DFT results

Within HSE06 on r2SCAN geometries, an O atom (bonded to 1 In and 3 Zn; 3.57 Å from the defect) at interstitial H (charge -1; as a hydroxyl; nearest metals In at 2.5 Å, Zn at 2.7 Å, Zn at 2.7 Å, Zn at 2.7 Å and Zn at 2.7 Å) in amorphous In-Ga-Zn oxide (In:Ga:Zn = 1:1:4) (remark: such values missed their lab check; a learned potential made the glass; metals trap two of the electrons, and in HSE06 such forms are almost never as stable as charge +1; includes a lasting rearrangement of the glass; the sign means little, as η is near 1) is found to have a ¹⁷O quadrupole coupling C_Q (eQV_zz/h) of 1.25 MHz.

Within LAK on r2SCAN geometries, an O atom (bonded to 3 Ga; 3.68 Å from the defect) at interstitial H (charge +1; as a hydroxyl; nearest metals Ga at 2.4 Å, Ga at 2.5 Å, Ga at 3.0 Å, Ga at 3.3 Å and Ga at 3.4 Å) in Ga2O3 (amorphous) (remark: such values missed their lab check; a learned potential made the glass) is found to have a ¹⁷O quadrupole coupling C_Q (eQV_zz/h) of 5.12 MHz.

An O atom (bonded to 4 Zn; 3.42 Å from the defect) at interstitial H (charge -1; as H on metal; nearest metals Zn at 1.6 Å, Zn at 1.9 Å, In at 2.7 Å, Zn at 2.9 Å and Zn at 2.9 Å) in amorphous In-Zn oxide (In:Zn = 1:3) was studied in LAK on r2SCAN geometries (remark: such values missed their lab check; a learned potential made the glass; usually not the lowest form at this charge; includes a lasting rearrangement of the glass), where its ¹⁷O quadrupole coupling C_Q (eQV_zz/h) equals 1.49 MHz.

Within LAK on r2SCAN geometries, an O atom (bonded to 4 In at 2.17 to 2.32 Å) in amorphous InZnO_x (In/Zn = 1/1) (quenched sample no. 2, free of defects) (remark: such values missed their lab check; a learned potential made the glass) is found to have a ¹⁷O quadrupole coupling C_Q (eQV_zz/h) of -0.73 MHz.

Within LAK on r2SCAN geometries, an O atom (of a hydroxyl; neighbours Ga at 1.98 Å (which has 5 O), Zn at 2.04 Å (5 O), Ga at 2.26 Å (5 O); H at 0.967 Å; 0.97 Å from the defect) at interstitial H (charge +1; as a hydroxyl; nearest metals Zn at 2.4 Å, Ga at 2.6 Å, Ga at 2.6 Å, In at 3.1 Å and Zn at 3.2 Å) in low-density a-InGaZnO4 (ρ = 5.53 g/cm³) (remark: such values missed their lab check; a learned potential made the glass) is found to have a ¹⁷O quadrupole coupling C_Q (eQV_zz/h) of -6.55 MHz and an asymmetry parameter of the nuclear quadrupole interaction of 0.49.

Within LAK on r2SCAN geometries, an O atom (bonded to 2 In and 1 Ga at 1.82 to 2.21 Å) in amorphous In-Ga-Zn oxide (In:Ga:Zn = 3:1:1) (defect-free, quenched sample 4) (remark: such values missed their lab check; a learned potential made the glass; the sign means little, as η is near 1) is found to have a ¹⁷O quadrupole coupling C_Q (eQV_zz/h) of -2.72 MHz.

An O atom (bonded to 3 In and 1 Zn; 2.61 Å from the defect) at an O vacancy holding one H (charge -1; as H on metal; the missing O was bonded to 3 In and 1 Ga; nearest metals Ga at 1.6 Å, In at 2.2 Å, In at 2.4 Å, In at 2.5 Å and Ga at 3.4 Å) in amorphous InGaZnO_x (In/Ga/Zn molar ratio 2/1/2) was studied in LAK on r2SCAN geometries (remark: such values missed their lab check; a learned potential made the glass; the structure isn't a minimum in HSE06; it may ionize in a larger cell; metals trap two of the electrons, and in HSE06 such forms are almost never as stable as charge +1), where its ¹⁷O quadrupole coupling C_Q (eQV_zz/h) equals -1.37 MHz.

An O atom (bonded to 3 In; to 4 In without the defect; 3.56 Å from the defect) at an O vacancy (charge 0; the missing O was bonded to 4 In; nearest metals In at 2.2 Å, In at 2.2 Å, In at 2.4 Å, In at 2.4 Å and In at 3.1 Å) in amorphous In-Ga-Zn oxide (In:Ga:Zn = 4:2:3) was studied in LAK on r2SCAN geometries (remark: such values missed their lab check; a learned potential made the glass; the sign means little, as η is near 1), where its ¹⁷O quadrupole coupling C_Q (eQV_zz/h) equals -4.35 MHz.

Within LAK on r2SCAN geometries, an O atom (bonded to 4 In; 3.49 Å from the defect) at interstitial H (charge +1; as a hydroxyl; nearest metals In at 2.7 Å, In at 2.8 Å, In at 2.8 Å, Ga at 3.0 Å and In at 3.2 Å) in amorphous InGaO_x (In/Ga = 3/1) (remark: such values missed their lab check; a learned potential made the glass; includes a lasting rearrangement of the glass) is found to have a ¹⁷O quadrupole coupling C_Q (eQV_zz/h) of -2.38 MHz.

Within LAK on r2SCAN geometries, an O atom (bonded to 2 In and 1 Ga at 1.83 to 2.14 Å) in amorphous InGaZnO_x (In/Ga/Zn molar ratio 1/2/1) (quenched sample no. 4, free of defects) (remark: such values missed their lab check; a learned potential made the glass) is found to have a ¹⁷O quadrupole coupling C_Q (eQV_zz/h) of 5.79 MHz.

Within HSE06 on r2SCAN geometries, an O atom (bonded to 3 In and 1 Zn at 2.02 to 2.27 Å) in amorphous InGaZnO_x (In/Ga/Zn molar ratio 3/1/2) (quenched sample no. 5, free of defects) (remark: such values missed their lab check; a learned potential made the glass) is found to have a ¹⁷O quadrupole coupling C_Q (eQV_zz/h) of -1.16 MHz.

An O atom (bonded to 3 In and 1 Zn at 1.98 to 2.15 Å) in amorphous InZnO_x (In/Zn = 1/2) (quenched sample no. 1, free of defects) was studied in HSE06 on r2SCAN geometries (remark: such values missed their lab check; a learned potential made the glass), where its ¹⁷O quadrupole coupling C_Q (eQV_zz/h) equals 1.79 MHz.